GGA-PBEsol run on Ti5Ge in #65 finished: volume = 15.9 Å3/atom
WC run on HoTiGe in #129 finished: total magnetic moment per atom = 1.27 μ_B/atom
LDA run on TiSiSb in #129 (remark: doubtful: it includes the strain energy of another functional's geometry) finished: formation energy from the elements = -0.56 eV/atom
LAK run on Sn3S2Se4, neutral Sn vacancy (V_Sn) (next to 1 S and 5 Se) in a sheet, 27-atom cell, from the pure elements (remark: doubtful: it includes the strain energy of another functional's geometry) finished: E_form = 2.84 eV
HSE06 run on Fe6Pd3PtNi4 in #1 (remark: doubtful: it includes the strain energy of another functional's geometry) finished: mixing energy relative to Fe3Pt2Ni2 and Fe3Pd2Ni2 in the C2/m structure = -10.91 meV per atom
MS-B86bl run on In4GaB3Sb8 in P3m1 (remark: doubtful: the cell isn't fully relaxed) finished: mixing energy relative to InBSb2 and InGaSb2 in the P3m1 structure = 2.451 meV per atom
HSE06 run on Hf2Ni3CuAl2 in #156 finished: calculated bandgap energy = 0.00 eV
mBEEF run on NiAg7 in Fmmm finished: calculated bandgap energy = 0.00 eV
PET-OMat-S (machine-learned potential) run on Sc3AsS2 in P-3m1, P substituting for As, 1 in 4 finished: energy of substitution = -0.43 eV
PET-MAD-S 1.6 (machine-learned potential) run on Pt6TeSe5 in R32 finished: formation energy from the elements = -0.07 eV/atom
PBEsol+U run on TiRuO3 in #11, (010) slab, 11.0 Å film (remark: doubtful: the gap is so narrow that the bands may be crossed or inverted) finished: calculated minimum direct band gap = 0.144 eV
GGA-PBEsol run on Ti2CrRh in #123, (110) slab, 4.2 Å film finished: density of states within about 0.2 eV of the Fermi energy = 1.499 states/eV per atom
r²SCAN run on HfFe6Ga6 in Immm, neutral Ga vacancy (site 2 of 3), 26-atom cell finished: average outward movement of the atoms coordinating the defect site = -0.028 Å, max. displacement of host atoms = 0.084 Å
r2SCAN+D3(BJ) run on TaNbMo2S8 in Pmm2, Bi substituting for Nb, 1 in 4 finished: a-axis lattice constant = 3.290 Å, unit-cell edge length b = 12.13 Å, unit-cell edge length c = 5.681 Å, mean distance between the dopant and its 6 nearest neighbours = 2.678 Å, relative variation of the volume per atom = 2.412 %
HSEsol run on TaIr in #51 finished: density of states within about 0.4 eV of the Fermi energy = 0.600 states/eV per atom
r2SCAN+rVV10 run on ScTi2Co3 in #123, (101) slab, 11.3 Å film (remark: doubtful) finished: workfunction = 3.64 eV
HISS run on Hf3GaN in #63, (110) slab, 9.5 Å film finished: workfunction = 3.51 eV
GGA-PBEsol run on Nb5Co5RuPt in #44 finished: volume = 13.9 Å3/atom
GGA-PBEsol run on TiTaCo4Pt2 in #25, neutral Ti-on-Ta antisite defect (Ti_Ta), 32-atom cell finished: density of states within about 0.4 eV of the Fermi energy = 0.836 states/eV per atom, DOS spin polarization near EF = -41.89 %, total spin magnetic moment of the cell = 10.6 Bohr magnetons, maximum spin magnetic moment on a single atom = 1.117 Bohr magnetons
HSE06 run on RbF2 in I4/mmm (remark: doubtful: the average over energy may be far from the value at the Fermi level itself, and can even change the other way) finished: density of states within about 0.4 eV of the Fermi energy = 0.834 states/eV per atom
LDA run on chalcopyrite-type ZnSiP2, Sb-for-Zn substitution (Sb_Zn), 1 in 10 (remark: doubtful) finished: total spin magnetic moment of the cell = 0.000 Bohr magnetons, maximum spin magnetic moment on a single atom = 0.000 Bohr magnetons
GGA-PBEsol run on Ti5Ru4Cu in #83, neutral Ti vacancy (V_Ti) (next to 8 Ru), 30-atom cell finished: density of states within about 0.4 eV of the Fermi energy = 0.612 states/eV per atom
HSE06 run on Cs2NbSeCl5 in #107, (100) slab, 10.9 Å film finished: surface energy σ = 0.08 J/m^2
GGA-PBEsol run on CaScAu4, (110)-oriented film, about 10 Å thick, with Pd for the outermost Au (remark: doubtful) finished: density of states within about 0.2 eV of the Fermi energy = 0.455 states/eV per atom
r2SCAN+D3(BJ)+SOC run on beta-ZnP2, Au-for-Zn substitution (Au_Zn) (site 2 of 2), 1 in 16 (remark: doubtful) finished: energy of substitution = 1.01 eV
HSE12 run on LiReO3 in R3c, (11-20) surface, 5.1 Å film (remark: doubtful) finished: calculated minimum direct band gap = 0.598 eV
HISS run on Hf2TiS5Se in #8 (remark: doubtful) finished: average electron effective mass = 0.64 m_0
GGA-PBEsol run on RbO4Br in Pnma, (100) surface, 14.1 Å film finished: surface energy σ = 0.16 J/m^2
SevenNet-0 (machine-learned potential) run on Al2O3 in P21/c, (010) surface, 6.0 Å film finished: surface energy σ = 0.94 J/m^2; vs expt.: Al2O3 (phase not stated): mean surface energy = 0.905 J/m² (face)
MACE-MPA-0 (machine-learned potential) run on BaSrPtO3 in #12 finished: formation energy from the elements = -2.11 eV/atom
r²SCAN run on Sn4Ge2STe5 in #156, neutral Sn vacancy (V_Sn) (site 1 of 4), 36-atom cell finished: calculated largest energy gap near the Fermi level = 0.533 eV, calculated energy separation between the highest filled and lowest empty states = 0.000 eV
HSE06 run on In2GaP3 in #31 finished: calculated largest energy gap near the Fermi level = 1.662 eV, calculated energy separation between the highest filled and lowest empty states = 1.662 eV